Simulation summary

DFT (r2SCAN) predicts that In2O3:Sn (Ia-3, 6.25% of In sites, [Sn] = 1.9×10²¹ cm⁻³) (periodic array of neutral dopants, site beside 6 O, at the undoped r2SCAN lattice, a competing form, moved to the site beside 6 O, site symmetry 2) (remark: not checked against measurements) has an energy relative to the preferred form with site symmetry -3 of 0.070 eV, an average Sn nearest-neighbor distance of 2.109 Å, a shortest bond length around Sn of 2.066 Å, a maximum Sn–ligand bond length of 2.154 Å and a displacement of the Sn atom from its ideal lattice site of 0.01 Å.
DFT (r2SCAN) gives aluminum-doped In2O3 (Ia-3) containing 9.5×10²⁰ cm⁻³ of substitutional Al_In (3.12% of that sublattice) (periodic array of neutral dopants, site beside 6 O, at the undoped r2SCAN lattice, a competing form, moved to the site beside 6 O, site symmetry 2) (remark: not checked against measurements) an energy relative to the preferred form with site symmetry -3 of 0.22 eV, an average Al nearest-neighbor distance of 2.007 Å, a shortest bond length around Al of 1.943 Å, a maximum Al–ligand bond length of 2.066 Å and a displacement of the Al atom from its ideal lattice site of 0.00 Å.
DFT (r2SCAN) gives In2O3:Al (Ia-3, 6.25% of In sites, [Al] = 1.9×10²¹ cm⁻³) (periodic array of neutral dopants, site beside 6 O, at the undoped r2SCAN lattice, a competing form, moved to the site beside 6 O, site symmetry 2) (remark: not checked against measurements) an energy relative to the preferred form with site symmetry -3 of 0.21 eV, an average Al nearest-neighbor distance of 2.010 Å, a shortest bond length around Al of 1.942 Å, a maximum Al–ligand bond length of 2.083 Å and a displacement of the Al atom from its ideal lattice site of 0.01 Å.